Q: What does PBEsol+SOC give for V4Fe3Co3Al2 [I4/mmm, #139]?
A: The DOS near E_F (about ±0.4 eV) is 1.029 states/eV per atom, the maximum site-projected spin moment is 1.205 Bohr magnetons and the magnitude of the largest atomic orbital magnetic moment is 0.041 Bohr magnetons.

Q: What does DFT-HSE06 give for TaSi2C3 [I-4m2, #119]?
A: The DOS near E_F (about ±0.2 eV) is 0.296 states/eV per atom.

Q: What does r2SCAN+SOC give for Hf2ZrTaN4 [P3m1, #156]?
A: The E_form is -1.69 eV atom⁻¹.

Q: What does DFT-r2SCAN give for ScCu2In3 [P6/mmm, #191]?
A: The E_form is -0.03 eV atom⁻¹.

Task: estimate the DFT-HSE06 result for SrHfN2 [P4/nmm, #129] (lattice fixed to that of SrTiN2).
Answer: calculated lowest direct band-gap energy E_dir 2.283 eV

Q: What does SevenNet-0 (machine-learned potential) give for Cu2HgO3 [R-3m, #166]?
A: The G_VRH is 14.17 GPa, the aggregate Young's modulus Y (VRH) is 41.17 GPa, the single-crystal elastic constant C11 is 152.1 GPa, the single-crystal elastic constant C12 is 126.2 GPa, the single-crystal elastic constant C13 is 120.8 GPa and the single-crystal elastic constant C33 is 312.7 GPa.

Task: estimate the HSE03 result for Ni2In-type MnCoGe.
Answer: min. optical phonon freq. at Γ (imag. as negative) 24.35 cm-1

Task: estimate the DFT-r2SCAN result for YLuSi2O7 [C2, #5].
Answer: orientationally averaged effective hole mass (harmonic average) 2.554 m_e, highest Γ-point phonon frequency of the simulation cell 1088 cm-1 and ΔE_mix vs. C2/m Y2Si2O7 and C2/m Lu2Si2O7 -0.501 meV atom⁻¹

Q: What does rVV10 give for Zr2SSeTe2 [P3m1] (-1% uniaxial strain along [11-20])?
A: The DOS near E_F (about ±0.2 eV) is 0.251 states/eV per atom, the E(ε) − E(0) is 0.697 meV atom⁻¹ and the σ (uniaxial, tension positive) is -0.776 GPa.

Task: estimate the DFT-r2SCAN result for wurtzite BP [P63mc] (-3% biaxial strain in the (0001) plane, other dimensions held).
Answer: E(ε) − E(0) 34.55 meV atom⁻¹ and ⟨σ_∥⟩ (tension positive) -16.68 GPa

Q: What does PET-OMat-S+D3(BJ) (machine-learned potential) give for MgCd2SeSTe [Cm, #8]?
A: The atomic volume is 28.5 Å³/atom.

Q: What does SevenNet-l3i5 (machine-learned potential) give for famatinite Cu3SbS4 (uniaxial strain ε = -2% along [100])?
A: The min. optical phonon freq. at Γ (imag. as negative) is 58.73 cm-1.

Task: estimate the MACE-MPA-0 (machine-learned potential) result for WMo2Pt [P4_2/mmc, #131] (remark: without LO-TO splitting).
Answer: maximum zone-center phonon frequency (no LO-TO splitting) 169 cm-1

Q: What does r2SCAN+D3(BJ) give for TiWRhGa [Imm2, #44]?
A: The DOS near E_F (about ±0.4 eV) is 1.169 states/eV per atom.

Q: What does Hartree-Fock give for ordered Cs0.5Rb1.5CoO2 [Amm2, #38]?
A: The maximum site-projected spin moment is 2.874 Bohr magnetons.

Task: estimate the SevenNet-0 (machine-learned potential) result for Ti3Zn2In [P4/mmm].
Answer: min. optical phonon freq. at Γ (imag. as negative) 66.25 cm-1

Q: What does DFT-PBEsol give for TiNbCSi [Pmm2, #25]?
A: The bulk modulus B_0 is 175 GPa.

Q: What does WC give for zinc monoselenide [Fm-3m, #225] ((001) biaxial strain, ε = +2%)?
A: The calculated bandgap energy is 0.00 eV.
As measured, unstrained ZnSe (phase not stated) has a band gap of 2.82 eV (direct, low temperature).

Q: What does AM05 give for TiRh2Al3 [P4/mmm, #123] (+1.5% (001) biaxial strain, out-of-plane dimension fixed)?
A: The DOS near E_F (about ±0.2 eV) is 0.421 states/eV per atom, the E(ε) − E(0) is 7.141 meV atom⁻¹ and the ⟨σ_∥⟩ (tension positive) is 5.428 GPa.

Task: estimate the TPSSh result for ordered Hg0.75Zn0.25Se0.5S0.25Te0.25 [Cm, #8].
Answer: calculated bandgap energy 0.34 eV

Q: What does DFT-HSE06 give for NiIn [P6_3/mmc, #194]?
A: The DOS near E_F (about ±0.4 eV) is 0.345 states/eV per atom and the highest Γ-point phonon frequency of the simulation cell is 213.7 cm-1.

Task: estimate the DFT-HSE06 result for CsLiMgTe2 [C2/m, #12].
Answer: calculated lowest direct band-gap energy E_dir 3.105 eV

Q: What does DFT (LDA) give for Co5Al4Sn [P4/mmm] (remark: doubtful: it includes the strain energy of another functional's geometry)?
A: The E_form is -0.42 eV atom⁻¹.

Task: estimate the PET-MAD-S 1.6 (machine-learned potential) result for Co3Si [P6_3/mmc, #194].
Answer: min. optical phonon freq. at Γ (imag. as negative) 73.96 cm-1